Task: estimate the PBE result for orthorhombic O9 Re1 W2 in Cmmm (under uniaxial strain of +1.5% in the [100] direction) (remark: doubtful).
Answer: shortest center-to-vertex distance in the Re coordination polyhedron 1.894 Å